Calculated properties

alpha-Al$_2$O$_3$ (R$\bar{3}$c), defect pair of Ca on the Al site and Hf on the Al site, most stable configuration of each charge state
functional: DD-r²SCAN
remark: the supercell may bias an open shell's anisotropy; not checked against measurements
strain derivative of the defect formation energy, dE_f/dε, for biaxial tension in the (001) plane, q = -1, E$_F$ at the VBM: -917 meV/%
linear coefficient of E$_f$(ε) for uniaxial stress in the [100] direction, ε > 0 in tension, charge state -1, ε$_F$ at the VBM: -324 meV/%